Calculated properties

| compound | space group | method | c-axis resistivity scaling figure of merit (ρ_0λ) [10⁻¹⁶ Ω m²] |
|---|---|---|---|
| SrLaAg2As2 | P-3m1, no. 164 | r²SCAN | 97.18 |
| Nb5Cu | P4/mmm, no. 123 | GGA-PBEsol | 10.85 |
| Ti3Mo2Pd | P4/mmm, no. 123 | GGA-PBEsol | 13.21 |
| LaSnN | P4/nmm | r²SCAN | 120.5 |
| AuAg2Sn2Sb | R-3m, no. 166 | r²SCAN | 18.97 |
| TiNb2CN2 | I4/mmm, no. 139 | r²SCAN | 54.93 |
| GaSi5 | P-6m2 | GGA-PBEsol | 6.340 |
| Hf2Ir | P4/mmm, no. 123 | r²SCAN | 20.96 |